Calculated properties

We ran a mean-field microkinetic model on rev-vdW-DF2 (worse than guessing on published processes) on platinum thermal ALD on the Pt(111) surface by alternating PtF₆ and H₂ pulses (doses: 10 Pa for 2 s then 100 Pa for 10 s, with 5 s purges) (remark: this model missed its lab check; by-products leave only because the model's crowding weakens their binding; self-limited growth) and found that its net Pt GPC at 100 °C is 3.2 atoms/nm².